Calculated properties

Formula & System & Theory & Remark & Result \\
\hline
Cu(111) on LaAlO3(10−10) (rhombohedral perovskite structure) & - & r2SCAN+rVV10 with HSE06 band edges & - & n-type barrier height 1.72 eV \\
Hf2Ga3 on GaN(000-1) & - & r2SCAN & - & interfacial energy 0.53 J/m^2 \\
Hf2Si on SiGe(001) & - & r2SCAN & - & interfacial energy 1.13 J/m^2 \\
CrP$_2$/Ge(111) stack & - & r2SCAN & - & interfacial energy 1.33 J/m^2 \\
SrZrO3/CaZr0.5Sn0.5O3 on KTaO3(001) & - & a dielectric-dependent hybrid + spin-orbit coupling & - & valence band offset of SrZrO$_3$ with respect to CaZr$_{0.5}$Sn$_{0.5}$O$_3$ 0.162 eV; calculated bandgap of SrZrO$_3$ 5.897 eV; calculated bandgap of CaZr$_{0.5}$Sn$_{0.5}$O$_3$ 6.653 eV \\
pyrite-type PdAs$_2$(100)/PbFCl-type NdSF(001) junction & - & r2SCAN+rVV10 & - & shortest interfacial contact distance 2.59 Å; interface dipole barrier -0.05 eV \\
RuAl(110)/niobium monoxide-type NbO(110) & - & r2SCAN+rVV10 & this method failed its lab check & interface separation energy 3.55 J/m^2; work of adhesion (capped at twice the metal surface energy) 3.55 J/m^2; equilibrium contact angle 72 ° \\
HfN/CdS(0001) stack & - & r2SCAN & - & interfacial energy 0.28 J/m^2 \\
interface between a-Si$_{0.7}$Ta$_{0.3}$O$_{1.31}$N$_{0.56}$ and GaN & - & r2SCAN & a learned potential made the glass & dielectric film density 4.120 g/cm3; ε$_{inf}$ (insulator) 3.279 \\
hexagonal InGaO$_3$(11$\bar{2}$0) covered by matlockite-type PbBrF(001) & - & r2SCAN+rVV10 with HSE06 band edges & - & valence band offset of PbBrF with respect to InGaO$_3$ -0.78 eV \\
crystalline Hf3NbN4 on amorphous ZrO2 & - & r2SCAN & a learned potential made the glass; this method failed its lab check & metal gate effective work function 3.486 eV \\
hexagonal K$_3$Sb(10$\bar{1}$0) covered by orthorhombic Zn$_2$SnO$_4$(101) [spinel (111)] & - & r2SCAN+rVV10 with HSE06 band edges & - & valence band offset of Zn$_2$SnO$_4$ with respect to K$_3$Sb -2.95 eV; conduction band offset of Zn$_2$SnO$_4$ with respect to K$_3$Sb -1.00 eV \\
VP/c-BN(110) stack & - & r2SCAN & - & interfacial energy 3.88 J/m^2 \\
substitutional P impurity (Ge or Si site) at the Si$_{0.5}$Ge$_{0.5}$-on-Si(001) interface & 1.69×10¹⁴ cm⁻² & HSE06 & the alloy is an ordered stand-in & E(impurity at interface) − E(impurity in bulk Si) 0.00 eV; E$_{seg}$ (relative to bulk Si$_{0.5}$Ge$_{0.5}$) -0.11 eV; site energy inside Si$_{0.5}$Ge$_{0.5}$ with respect to that inside Si 0.11 eV \\
orthorhombic SrSnO$_3$(010) covered by orthorhombic PbZrO$_3$(001) & - & r2SCAN+rVV10 with HSE06 band edges & - & valence band offset of PbZrO$_3$ with respect to SrSnO$_3$ 1.03 eV; conduction band offset of PbZrO$_3$ with respect to SrSnO$_3$ 0.99 eV \\
chalcopyrite MgGeAs$_2$(101) covered by tetragonal AgInS$_2$(101), coincidence cell 2 & - & r2SCAN+rVV10 with dielectric-dependent hybrid r2SCAN band edges & this method missed its lab check & valence band offset of AgInS$_2$ with respect to MgGeAs$_2$ -0.57 eV; conduction band offset of AgInS$_2$ with respect to MgGeAs$_2$ -0.50 eV \\
HfSe$_3$/In2Se3-oct bilayer & - & HSE06 with r2SCAN's spin-orbit shift & unreliable, as it has next to no gap & calculated bandgap of In$_2$Se$_3$-oct 1.504 eV; calculated bandgap of HfSe$_3$ 1.053 eV \\
Rh2Sn on GaAs(110) & - & r2SCAN with HSE06 band edges & this method failed its lab check & n-type barrier height 0.69 eV; p-type barrier height 0.54 eV \\
Mo0.5W0.5Te2 on MoTeS & - & r2SCAN+rVV10 with HSE06 band edges & this method failed a lab check: barrier for holes & valence band offset of MoTeS with respect to Mo$_{0.5}$W$_{0.5}$Te$_2$ -1.166 eV \\
cubic LaPd$_3$(100)/cubic CaSe(100) junction & - & r2SCAN+rVV10 & this method failed a lab check: work of separation & work of separation per unit area 1.40 J/m^2 \\
hexagonal C(0001)/cubic LaP(100) junction & - & r2SCAN+rVV10 & - & shortest interfacial contact distance 3.69 Å; interface dipole barrier 0.41 eV \\
Fm-3m Ag(111) on R-3m PdCoO2(0001) & - & r2SCAN+rVV10 & - & work of separation per unit area 3.56 J/m^2; shortest interfacial contact distance 2.79 Å; contact potential difference Φ(Ag) − Φ(PdCoO$_2$) 0.07 eV \\
cubic NiAl(110)/perovskite LaLuO$_3$(100) junction & - & r2SCAN+rVV10 & - & shortest interfacial contact distance 1.81 Å; interface dipole barrier 1.60 eV \\
Fm-3m SrCl2(110) on Imma SiB3(010) & - & r2SCAN+rVV10 with HSE06 band edges & - & valence band offset of SrCl$_2$ with respect to SiB$_3$ -2.72 eV; conduction band offset of SrCl$_2$ with respect to SiB$_3$ 1.74 eV \\